Task: estimate the r2SCAN, from the Fermi surface result for RhIr2 in Immm, no. 71.
Answer: ⟨ħω_p⟩ 8.55 eV

Task: estimate the r2SCAN, from the Fermi surface result for Ti5Si4 in Pnma, no. 62.
Answer: ⟨ħω_p⟩ 1.91 eV

Q: What does r2SCAN, from the Fermi surface give for YIrSi in Pnma, no. 62?
A: The ⟨ħω_p⟩ is 2.65 eV.

Q: What does r2SCAN, from the Fermi surface give for La2Cu7Al3 in P2/m?
A: The ⟨ħω_p⟩ is 4.36 eV.

Q: What does r2SCAN, from the Fermi surface give for MgHf2Al5 in Pbam, no. 55?
A: The ⟨ħω_p⟩ is 5.04 eV.

Q: What does r2SCAN, from the Fermi surface give for CsCl-type NiAl?
A: The ⟨ħω_p⟩ is 7.34 eV.

Q: What does r2SCAN+rVV10, from the Fermi surface give for Rh2CuSb in I4/mmm?
A: The ⟨ħω_p⟩ is 5.99 eV.

Task: estimate the r2SCAN, from the Fermi surface result for Zr5Al3 in I4/mcm, no. 140.
Answer: ⟨ħω_p⟩ 2.25 eV

Q: What does r2SCAN, from the Fermi surface give for ZrIrSn in P-62m, no. 189?
A: The ⟨ħω_p⟩ is 2.82 eV.